According to HSE06 on r2SCAN geometries, an O atom (neighbours Ga at 1.86 Å (which has 4 O), Zn at 1.98 Å (2 O), Zn at 2.01 Å (5 O), In at 2.30 Å (5 O); 3.09 Å from the defect) at an O vacancy (charge +1; the missing O was bonded to 2 In, 1 Ga and 1 Zn; nearest metals Zn at 1.7 Å, Ga at 1.9 Å, In at 2.3 Å, In at 2.7 Å and Zn at 3.8 Å) in low-density non-crystalline InGaZnO4 (mass density 5.53 g/cm³) (remark: a learned potential made the glass; this form is never the stable one in HSE06) has an integrated s spin density within the atom's PAW sphere of 0.005 electrons and a p-electron spin moment of the atom within its PAW sphere of 0.055 electrons.
According to DFT (r2SCAN), a Ga atom (neighbours O at 1.86, 1.87 and 1.87 Å; H at 1.53 Å; nearest metal Ga at 2.95 Å; 1.53 Å from the defect) at an O vacancy holding one H (charge 0; as H on metal; the missing O was bonded to 3 Ga; nearest metals Ga at 1.8 Å, Ga at 2.0 Å, Ga at 2.1 Å, Ga at 3.2 Å and Ga at 3.4 Å) in amorphous Ga2O3 (remark: a learned potential made the glass; this form is never the stable one in HSE06) has an integrated s spin density within the atom's PAW sphere of 0.011 electrons, a p-electron spin moment of the atom within its PAW sphere of 0.015 electrons and a d-orbital spin population in the atom's PAW sphere of 0.004 electrons.
At the DFT (r2SCAN) level, an O atom (neighbours Zn at 1.90 Å (which has 3 O), In at 2.10 Å (4 O), Ga at 2.16 Å (4 O), In at 2.37 Å (6 O); 2.61 Å from the defect) at an O vacancy (charge +1; the missing O was bonded to 1 In, 1 Ga and 1 Zn; nearest metals Ga at 1.8 Å, In at 2.3 Å, Zn at 2.6 Å, Ga at 3.4 Å and Zn at 3.5 Å) in non-crystalline In–Ga–Zn oxide with [In]:[Ga]:[Zn] = 2:1:1 (remark: a learned potential made the glass; it may ionize in a larger cell; this form is never the stable one in HSE06) shows an integrated s spin density within the atom's PAW sphere of 0.013 electrons and a p-electron spin moment of the atom within its PAW sphere of 0.079 electrons.
According to LAK on r2SCAN geometries, an In atom (neighbours O at 2.12, 2.19, 2.21, 2.26 and 2.26 Å; nearest metal In at 3.11 Å; 2.02 Å from the defect) with the most spin in its sphere at an O vacancy (charge +1; the missing O was bonded to 4 In; nearest metals In at 2.0 Å, In at 2.0 Å, In at 2.3 Å, In at 3.6 Å and In at 3.7 Å) in non-crystalline In–Ga–Zn oxide with [In]:[Ga]:[Zn] = 5:1:3 (remark: a learned potential made the glass; it may ionize in a larger cell; this form is never the stable one in HSE06) has an integrated s spin density within the atom's PAW sphere of 0.051 electrons, a p-electron spin moment of the atom within its PAW sphere of 0.042 electrons and a d-orbital spin population in the atom's PAW sphere of 0.007 electrons.
At the DFT (r2SCAN) level, a Zn atom (neighbours O at 1.94, 1.98, 2.17 and 2.26 Å; nearest metal Ga at 2.72 Å; 2.15 Å from the defect) at an O vacancy (charge +1; the missing O was bonded to 1 In, 1 Ga and 2 Zn; nearest metals Zn at 2.2 Å, Ga at 2.3 Å, In at 2.5 Å, Zn at 2.7 Å and Zn at 2.9 Å) in amorphous In-Ga-Zn oxide (In:Ga:Zn = 1:1:2) (remark: a learned potential made the glass; this form is never the stable one in HSE06) shows an integrated s spin density within the atom's PAW sphere of 0.024 electrons, a p-electron spin moment of the atom within its PAW sphere of 0.026 electrons and a d-orbital spin population in the atom's PAW sphere of 0.024 electrons.